Calculated properties

compound, space group, system, functional, shortest hydrogen-nickel distance [Å]
NiSi, Pnma, "As-H pair (As on Si's site and interstitial H), MnP type structure, 96-site supercell, 2.61 Å apart, sharing 2 host neighbours, H beside 3 Ni and 2 Si", r²SCAN, 1.69